Relaxed structures from a DFT study of F on O's site next to In on Hf's site in HfO2 (P21/c)

They can include metastable forms and reference structures, such as a clean host or a free molecule. Learned potentials proposed many of the starting structures, and made any amorphous part.

A periodic cell (FHf47InO95, charge -2), relaxed in HSE06:
144
Lattice="-4.2489 10.3633 -5.2169 4.2489 10.3633 5.2169 11.0918 -5.1816 -5.2374" pbc="T T T"
Hf 7.76 5.343 -8.923
O 6.187 6.512 -7.956
O 6.66 3.851 -7.744
O 6.663 9.032 -7.735
O 8.485 0.865 -7.039
O 8.465 5.981 -6.993
O 3.365 6.072 -7.04
O 8.45 11.246 -6.996
Hf 5.082 4.979 -6.766
Hf 5.07 10.149 -6.762
Hf 7.311 2.368 -6.316
Hf 7.314 7.543 -6.328
Hf 2.163 7.58 -6.302
O 3.909 3.484 -6.063
O -1.135 8.55 -6.067
O 9.049 8.605 -6.076
O 9.024 -1.708 -6.028
O 9.026 3.436 -6.017
O 3.899 8.643 -6.027
O 5.751 1.244 -5.363
O 10.849 1.273 -5.358
F -2.158 10.73 -5.399
O 0.675 11.536 -5.374
O 10.89 -3.883 -5.326
O 0.636 6.411 -5.331
O 5.734 6.432 -5.344
O 10.847 6.442 -5.312
O 5.738 11.61 -5.347
O 10.856 11.618 -5.34
O 6.214 3.917 -5.136
O 1.111 9.063 -5.065
O 6.22 9.091 -5.132
O 8.046 1.712 -4.429
O 2.944 6.885 -4.427
O 8.036 6.908 -4.428
O 2.949 12.078 -4.428
O 8.032 12.096 -4.432
Hf 9.807 -2.371 -4.153
Hf 4.645 2.792 -4.164
Hf 4.639 13.177 -4.16
Hf 9.752 13.162 -4.153
Hf 9.759 2.807 -4.143
Hf -0.446 7.967 -4.128
Hf 4.647 7.988 -4.141
Hf 9.766 7.975 -4.142
In -1.179 12.864 -3.899
Hf 6.868 0.213 -3.687
Hf 12.001 0.245 -3.701
Hf 1.778 5.385 -3.701
Hf 6.853 5.389 -3.704
Hf 11.994 5.408 -3.696
Hf 1.728 10.612 -3.716
Hf 6.869 10.572 -3.73
Hf 11.983 10.579 -3.71
Hf 6.871 15.777 -3.705
O 8.589 -0.886 -3.42
O 3.461 4.271 -3.421
O 8.589 4.322 -3.433
O 3.467 9.491 -3.426
O 8.598 9.495 -3.45
O 3.473 14.672 -3.425
O 8.591 14.686 -3.434
O -1.634 9.433 -3.34
O 5.333 1.341 -2.763
O 5.313 11.704 -2.753
O 10.405 1.347 -2.734
O 0.193 6.489 -2.731
O 5.301 6.514 -2.727
O 10.426 6.525 -2.719
O 10.422 11.7 -2.739
O 5.304 16.897 -2.729
O 5.777 3.839 -2.553
O 0.213 11.641 -2.637
O 5.739 -1.304 -2.476
O 0.664 3.819 -2.506
O 10.896 3.861 -2.511
O 0.684 9.004 -2.479
O 5.786 9.028 -2.52
O 10.891 9.033 -2.485
O 5.784 14.234 -2.526
O 0.729 14.286 -2.387
O 2.703 1.185 -2.186
O 7.63 11.24 -1.881
O 7.624 0.871 -1.82
O 2.502 6.054 -1.81
O 7.614 6.053 -1.827
O 12.745 6.072 -1.813
O 2.533 11.275 -1.83
O 2.507 16.41 -1.813
Hf 4.204 10.151 -1.556
Hf 4.141 -0.172 -1.535
Hf 4.219 4.905 -1.48
Hf -0.882 4.965 -1.516
Hf 9.321 4.962 -1.533
Hf -0.864 10.13 -1.485
Hf 9.321 10.141 -1.537
Hf -0.882 15.344 -1.521
Hf 4.204 15.333 -1.542
Hf 1.38 2.359 -1.165
Hf 6.382 2.386 -1.066
Hf 11.538 2.386 -1.101
Hf 6.412 7.533 -1.086
Hf 1.341 7.551 -1.088
Hf 11.553 7.564 -1.078
Hf 6.444 12.743 -1.15
Hf 1.309 12.758 -1.103
Hf 1.348 17.913 -1.102
O 8.184 3.436 -0.837
O 2.986 3.486 -0.821
O 13.253 3.476 -0.827
O 8.135 8.642 -0.82
O 3.034 8.668 -0.802
O 3.054 13.828 -0.798
O 9.985 6.437 -0.118
O 4.815 6.458 -0.108
O 4.873 11.631 -0.146
O 5.489 3.998 -0.008
O 10.47 3.936 0.1
O 0.255 3.952 0.112
O 0.24 9.121 0.13
O 5.347 9.105 0.081
O 10.444 9.093 0.123
O 5.368 14.271 0.103
O 0.185 19.438 0.124
O 0.229 14.278 0.162
O 7.247 12.017 0.606
O 7.157 6.87 0.782
O 12.315 6.904 0.788
O 2.039 6.978 0.826
O 2.077 12.079 0.798
O 2.068 17.259 0.8
Hf 3.797 8.002 1.091
Hf 8.854 7.98 1.084
Hf 3.781 13.172 1.067
Hf 6.018 10.619 1.443
Hf 5.934 5.313 1.503
O 2.662 4.516 1.814
O 2.627 9.513 1.826
O 7.679 9.467 1.788
O 2.611 14.669 1.811
O 4.444 6.564 2.511
O 4.453 11.676 2.481
O 4.955 9.069 2.733
Hf 3.371 10.152 3.711

A periodic cell (FHf47InO95, charge +1, net moment 1 μB), relaxed in HSE06:
144
Lattice="-4.2489 10.3633 -5.2169 4.2489 10.3633 5.2169 11.0918 -5.1816 -5.2374" pbc="T T T"
Hf 7.657 5.313 -8.88
O 6.149 6.507 -7.938
O 6.654 3.857 -7.731
O 6.652 9.021 -7.727
O 8.465 0.885 -7.053
O 8.475 6.07 -7.065
O 8.487 11.235 -7.052
O 3.361 6.026 -7.029
Hf 5.089 10.144 -6.755
Hf 5.066 4.959 -6.735
Hf 7.3 2.376 -6.308
Hf 2.216 7.529 -6.309
Hf 7.298 7.558 -6.31
O 9.028 -1.725 -6.042
O 3.903 3.443 -6.011
O 9.013 3.48 -6.04
O 3.921 8.63 -6.038
O 9.015 8.648 -6.033
O -1.238 8.738 -6.021
O 10.843 1.279 -5.36
O 10.849 6.441 -5.353
O 5.735 11.619 -5.351
O 10.849 11.614 -5.358
O 10.933 -3.94 -5.292
O 5.736 1.257 -5.335
O 0.616 6.449 -5.341
O 5.734 6.433 -5.335
O 0.641 11.607 -5.328
O 6.213 3.922 -5.117
O 1.123 9.091 -5.122
O 6.218 9.106 -5.116
O 8.054 1.72 -4.437
O 2.939 6.897 -4.422
O 8.048 6.896 -4.431
O 2.934 12.096 -4.419
O 8.038 12.074 -4.442
F -2.09 12.028 -4.317
Hf 9.774 2.813 -4.156
Hf 9.763 7.989 -4.15
Hf 9.736 13.151 -4.163
Hf 9.764 -2.378 -4.148
Hf 4.648 2.802 -4.128
Hf -0.469 8.002 -4.134
Hf 4.657 7.98 -4.143
Hf -0.344 13.226 -4.122
Hf 4.659 13.17 -4.146
Hf 6.89 0.215 -3.723
Hf 11.983 0.219 -3.716
Hf 1.744 5.398 -3.705
Hf 6.875 5.392 -3.706
Hf 11.994 5.396 -3.716
Hf 1.769 10.582 -3.694
Hf 6.866 10.573 -3.706
Hf 11.974 10.583 -3.724
Hf 6.875 15.755 -3.719
O 8.597 -0.868 -3.433
O 3.466 4.309 -3.414
O 8.59 4.308 -3.427
O -1.654 9.51 -3.419
O 3.477 9.492 -3.431
O 8.586 9.494 -3.424
O 3.489 14.689 -3.425
O 8.593 14.663 -3.416
O 5.296 1.315 -2.721
O 10.422 1.333 -2.744
O 0.183 6.547 -2.731
O 5.305 6.507 -2.73
O 10.431 6.516 -2.741
O 0.198 11.724 -2.726
O 5.304 11.695 -2.739
O 10.407 11.71 -2.737
O 5.316 16.876 -2.739
O 0.614 3.911 -2.564
O 5.827 -1.357 -2.515
O 5.781 3.835 -2.507
O 10.905 3.848 -2.523
O 0.66 9.049 -2.511
O 5.783 9.022 -2.511
O 10.897 9.034 -2.52
O 0.696 14.235 -2.507
O 5.793 14.201 -2.511
O 7.61 0.86 -1.821
O 2.482 6.032 -1.804
O 7.619 6.049 -1.821
O 12.748 6.062 -1.83
O 2.501 11.233 -1.816
O 7.606 11.233 -1.804
O 2.525 16.454 -1.819
O 2.531 0.84 -1.747
Hf 4.348 -0.268 -1.526
Hf -0.922 4.986 -1.533
Hf 4.204 4.961 -1.537
Hf 9.34 4.968 -1.545
Hf 4.214 10.143 -1.547
Hf -0.9 10.162 -1.525
Hf 9.33 10.151 -1.54
Hf -0.902 15.324 -1.526
Hf 4.229 15.333 -1.538
Hf 6.462 2.376 -1.1
Hf 11.552 2.376 -1.114
In 1.256 2.521 -1.125
Hf 6.441 7.548 -1.109
Hf 1.315 7.562 -1.098
Hf 11.558 7.56 -1.11
Hf 1.33 12.742 -1.082
Hf 6.43 12.742 -1.096
Hf 1.317 17.923 -1.09
O 3.112 3.402 -0.78
O 8.169 3.457 -0.822
O 13.27 3.468 -0.83
O 3.041 8.637 -0.817
O 8.154 8.649 -0.815
O 3.043 13.833 -0.816
O 4.875 6.434 -0.122
O 9.992 6.44 -0.133
O 4.88 11.61 -0.142
O 5.394 3.938 0.116
O 10.474 3.926 0.091
O 0.208 3.971 0.129
O 0.245 9.113 0.104
O 5.347 9.097 0.093
O 10.473 9.109 0.092
O 0.235 14.288 0.101
O 5.356 14.29 0.088
O 0.225 19.447 0.117
O 2.069 6.893 0.79
O 7.19 6.916 0.781
O 12.306 6.891 0.782
O 2.071 12.079 0.788
O 2.072 17.277 0.785
O 7.163 12.08 0.866
Hf 3.771 7.978 1.073
Hf 8.907 7.99 1.061
Hf 3.78 13.176 1.072
Hf 6.034 5.43 1.52
Hf 5.975 10.539 1.461
O 2.608 4.266 1.798
O 2.622 9.489 1.809
O 7.739 9.496 1.818
O 2.578 14.674 1.793
O 4.45 11.67 2.443
O 4.444 6.529 2.494
O 4.948 9.051 2.723
Hf 3.37 10.168 3.694

A periodic cell (FHf47InO95), relaxed in HSE06:
144
Lattice="-4.2489 10.3633 -5.2169 4.2489 10.3633 5.2169 11.0918 -5.1816 -5.2374" pbc="T T T"
Hf 7.661 5.315 -8.888
O 6.155 6.51 -7.937
O 6.654 3.858 -7.732
O 6.657 9.019 -7.729
O 8.473 6.06 -7.059
O 8.47 0.87 -7.039
O 3.358 6.052 -7.031
O 8.488 11.234 -7.047
Hf 5.091 10.142 -6.761
Hf 5.061 4.972 -6.738
Hf 7.302 2.368 -6.306
Hf 2.186 7.568 -6.311
Hf 7.3 7.556 -6.31
O 9.029 -1.73 -6.043
O 3.906 3.461 -6.022
O 9.016 3.472 -6.046
O -1.198 8.624 -6.031
O 3.91 8.645 -6.033
O 9.015 8.645 -6.028
O 10.848 1.273 -5.36
O 10.842 6.436 -5.353
O 5.74 11.618 -5.353
O 10.931 -3.944 -5.287
O 5.736 1.253 -5.337
O 0.622 6.443 -5.336
O 5.733 6.436 -5.334
O 0.624 11.636 -5.326
O 10.844 11.61 -5.348
O 6.214 3.924 -5.115
O 1.103 9.114 -5.11
O 6.217 9.103 -5.117
O 8.05 1.72 -4.433
O 2.935 6.905 -4.426
O 8.047 6.896 -4.428
O 2.936 12.086 -4.424
O 8.041 12.077 -4.44
F -2.092 12.049 -4.293
Hf 9.781 -2.379 -4.159
Hf 9.77 2.807 -4.155
Hf 9.741 13.154 -4.161
Hf 4.645 2.803 -4.134
Hf -0.467 7.993 -4.141
Hf 4.647 7.987 -4.141
Hf 9.764 7.985 -4.148
Hf -0.336 13.239 -4.118
Hf 4.659 13.17 -4.148
Hf 6.876 0.209 -3.705
Hf 11.991 0.211 -3.722
Hf 1.748 5.398 -3.706
Hf 6.87 5.395 -3.7
Hf 11.992 5.391 -3.71
Hf 1.763 10.577 -3.7
Hf 6.867 10.574 -3.709
Hf 11.978 10.578 -3.713
Hf 6.874 15.762 -3.712
O 8.597 -0.874 -3.43
O 3.466 4.304 -3.406
O 8.589 4.31 -3.427
O -1.645 9.52 -3.435
O 3.476 9.492 -3.418
O 8.588 9.492 -3.427
O 3.496 14.686 -3.425
O 8.594 14.671 -3.418
O 5.313 1.335 -2.727
O 10.428 1.33 -2.748
O 0.188 6.532 -2.729
O 5.309 6.523 -2.73
O 10.425 6.514 -2.737
O 0.199 11.718 -2.722
O 5.305 11.696 -2.741
O 10.412 11.709 -2.732
O 5.311 16.883 -2.733
O 0.633 3.891 -2.563
O 5.792 -1.331 -2.51
O 5.783 3.849 -2.5
O 10.897 3.845 -2.519
O 0.66 9.042 -2.502
O 5.786 9.033 -2.505
O 10.895 9.029 -2.515
O 0.699 14.228 -2.502
O 5.797 14.208 -2.515
O 2.487 0.828 -1.797
O 7.625 0.87 -1.822
O 2.497 6.054 -1.818
O 7.616 6.053 -1.813
O 12.738 6.051 -1.821
O 2.501 11.231 -1.811
O 7.617 11.238 -1.825
O 2.512 16.419 -1.806
Hf 4.198 -0.202 -1.535
Hf -0.9 4.967 -1.53
Hf 4.211 4.971 -1.528
Hf 9.335 4.968 -1.54
Hf 4.22 10.148 -1.527
Hf 9.331 10.149 -1.539
Hf -0.898 10.158 -1.527
Hf -0.899 15.325 -1.52
Hf 4.233 15.328 -1.533
In 1.334 2.457 -1.161
Hf 6.454 2.37 -1.104
Hf 11.557 2.378 -1.113
Hf 1.322 7.56 -1.093
Hf 6.44 7.564 -1.095
Hf 11.559 7.554 -1.104
Hf 1.331 12.735 -1.081
Hf 6.437 12.736 -1.099
Hf 1.326 17.915 -1.086
O 8.169 3.455 -0.822
O 13.271 3.468 -0.823
O 3.04 8.647 -0.804
O 8.162 8.647 -0.816
O 3.043 13.826 -0.818
O 3.11 3.475 -0.73
O 4.881 6.441 -0.117
O 9.992 6.439 -0.126
O 4.876 11.625 -0.139
O 5.416 3.943 0.124
O 10.474 3.926 0.093
O 0.224 3.958 0.119
O 0.24 9.11 0.109
O 5.35 9.108 0.11
O 10.477 9.106 0.096
O 0.236 14.284 0.107
O 5.357 14.293 0.085
O 0.232 19.442 0.12
O 2.078 6.885 0.789
O 7.193 6.921 0.794
O 12.31 6.893 0.781
O 2.058 12.082 0.793
O 7.178 12.087 0.796
O 2.06 17.272 0.809
Hf 3.785 7.989 1.085
Hf 8.913 8 1.076
Hf 3.781 13.169 1.071
Hf 6.04 5.43 1.523
Hf 6.002 10.587 1.529
O 2.608 4.266 1.824
O 2.603 9.478 1.815
O 7.733 9.498 1.793
O 2.585 14.67 1.798
O 4.384 11.663 2.432
O 4.445 6.511 2.494
O 4.918 9.019 2.724
Hf 3.381 10.17 3.695

A periodic cell (FHf47InO95, charge -1, net moment 1 μB), relaxed in HSE06:
144
Lattice="-4.2489 10.3633 -5.2169 4.2489 10.3633 5.2169 11.0918 -5.1816 -5.2374" pbc="T T T"
Hf 7.642 5.277 -8.897
O 6.146 6.491 -7.96
O 6.642 3.828 -7.746
O 6.645 9.007 -7.749
O 8.465 6.036 -7.073
O 8.46 0.842 -7.045
O 3.35 6.026 -7.03
O 8.445 11.239 -7.014
Hf 5.056 4.955 -6.752
Hf 5.081 10.137 -6.775
Hf 7.304 2.354 -6.319
Hf 7.306 7.543 -6.33
Hf 2.18 7.555 -6.315
O 9.022 -1.74 -6.053
O 3.914 3.424 -6.059
O 9.02 3.433 -6.073
O -1.207 8.623 -6.033
O 3.909 8.629 -6.049
O 9.014 8.626 -6.044
O 10.841 -3.96 -5.36
O 5.734 1.238 -5.354
O 10.838 1.248 -5.372
O 5.729 6.422 -5.354
O 0.747 11.497 -5.401
O 5.731 11.599 -5.351
O 10.84 11.605 -5.356
O 0.62 6.418 -5.342
O 10.822 6.435 -5.32
O 6.219 3.913 -5.151
O 1.105 9.041 -5.105
O 6.216 9.091 -5.131
O 8.041 1.711 -4.445
O 2.935 6.897 -4.438
O 8.032 6.892 -4.441
F -2.382 12.094 -4.398
O 2.951 12.084 -4.428
O 8.019 12.081 -4.425
Hf 9.766 -2.392 -4.168
Hf 4.652 2.793 -4.155
Hf 9.763 2.799 -4.173
Hf 4.653 7.975 -4.154
Hf 9.732 13.128 -4.17
Hf 4.649 13.16 -4.152
Hf -0.469 7.973 -4.142
Hf 9.756 7.973 -4.15
In -0.409 13.188 -4.135
Hf 6.866 0.203 -3.713
Hf 11.994 0.213 -3.711
Hf 1.765 5.396 -3.721
Hf 6.862 5.378 -3.721
Hf 11.973 5.392 -3.721
Hf 1.771 10.573 -3.707
Hf 6.86 10.558 -3.713
Hf 11.967 10.56 -3.726
Hf 6.866 15.748 -3.715
O 3.498 4.336 -3.479
O 8.591 4.308 -3.452
O -1.643 9.535 -3.465
O 8.59 -0.887 -3.449
O 3.485 9.474 -3.429
O 8.586 9.491 -3.434
O 3.494 14.682 -3.441
O 8.598 14.672 -3.44
O 5.299 1.319 -2.762
O 10.398 1.335 -2.748
O 0.173 6.484 -2.742
O 5.306 6.505 -2.742
O 10.411 6.51 -2.73
O 5.319 11.689 -2.741
O 10.405 11.687 -2.745
O 5.31 16.875 -2.74
O 5.788 3.82 -2.565
O 0.284 11.58 -2.604
O 5.784 -1.345 -2.515
O 0.65 3.843 -2.54
O 10.895 3.843 -2.53
O 0.653 8.978 -2.518
O 5.794 9.011 -2.517
O 10.888 9.018 -2.505
O 5.793 14.199 -2.515
O 0.768 14.298 -2.391
O 2.475 0.843 -1.766
O 7.629 0.858 -1.85
O 7.607 6.032 -1.83
O 12.719 6.045 -1.83
O 2.497 6.058 -1.834
O 7.604 11.209 -1.811
O 2.586 11.27 -1.832
O 2.532 16.437 -1.827
Hf 4.225 -0.235 -1.532
Hf 4.221 4.939 -1.548
Hf -0.908 4.965 -1.54
Hf 9.324 4.953 -1.549
Hf 4.225 10.138 -1.538
Hf 9.321 10.13 -1.539
Hf -0.878 10.162 -1.538
Hf -0.904 15.317 -1.541
Hf 4.217 15.322 -1.548
Hf 1.293 2.412 -1.178
Hf 6.437 2.363 -1.106
Hf 11.524 2.369 -1.116
Hf 1.322 7.544 -1.103
Hf 6.424 7.532 -1.098
Hf 11.542 7.546 -1.104
Hf 1.322 12.726 -1.098
Hf 6.431 12.725 -1.101
Hf 1.327 17.9 -1.105
O 2.989 3.458 -0.946
O 8.197 3.42 -0.846
O 13.254 3.449 -0.833
O 3.034 8.648 -0.818
O 8.153 8.618 -0.829
O 3.059 13.819 -0.815
O 9.978 6.424 -0.129
O 4.831 6.455 -0.125
O 4.879 11.607 -0.121
O 5.473 3.998 -0.011
O 0.244 3.903 0.087
O 10.474 3.922 0.093
O 0.23 9.112 0.096
O 5.355 9.101 0.105
O 10.457 9.09 0.096
O 0.219 14.266 0.141
O 5.365 14.277 0.092
O 0.217 19.429 0.106
O 2.032 6.944 0.804
O 7.17 6.893 0.782
O 12.289 6.892 0.784
O 2.066 12.069 0.788
O 7.169 12.086 0.81
O 2.05 17.257 0.801
Hf 3.776 13.166 1.049
Hf 3.778 7.981 1.071
Hf 8.885 7.972 1.066
Hf 5.988 5.371 1.504
Hf 6.004 10.564 1.52
O 2.603 4.432 1.818
O 2.609 9.502 1.794
O 7.723 9.491 1.778
O 2.594 14.662 1.791
O 4.442 6.537 2.491
O 4.434 11.703 2.475
O 4.916 9.035 2.718
Hf 3.339 10.133 3.685
